DFT results

| Crystal | Space group | System | Functional | Remark | Specific surface energy [J m-2] |
|---|---|---|---|---|---|
| Ca3CrS5 | P63/mcm | (11-22) surface | r2SCAN | - | 0.65 |
| Bi3VO7 | P-1 | (010) facet | r²SCAN+rVV10 | - | 0.52 |
| Sc2Ti2O7 | C2/m | (13-1) facet | r2SCAN | - | 1.16 |
| Ti6Ga2C | P4/mmm | (201) facet | r2SCAN | - | 2.10 |
| ZnIn2Se4 | I-4 | (101) surface | r2SCAN | may be polar | 0.45 |
| Bi3AsTe3S3 | R3m | (0001) facet | r²SCAN+rVV10 | - | 0.17 |
| CdInAlSe4 | I-4 | (101) facet | r²SCAN+rVV10 | may be polar | 0.56 |
| Tc2Co | Cmcm | (010) facet | r2SCAN | - | 2.82 |
| Ca3AgSn3 | Imm2 | (101) surface | r2SCAN | - | 0.76 |
| Ti4Al | Imma | (013) surface | r2SCAN | - | 1.93 |
| Y5Ga2O2 | Imma | (031) surface | r2SCAN | - | 1.04 |
| La4Te3 | Cmmm | (201) facet | r2SCAN | - | 0.43 |
| Sr3Nb4O12 | Im-3m | (411) surface | r2SCAN | - | 1.35 |
| Sc3Cu2Ga | P-3m1 | (10-18) facet | r2SCAN | - | 1.53 |
| Ag3SnTe3 | P21/c | (001) surface | r2SCAN | - | 0.18 |
| HgSb2 | P-3m1 | (0001) surface | r²SCAN+rVV10 | - | 0.44 |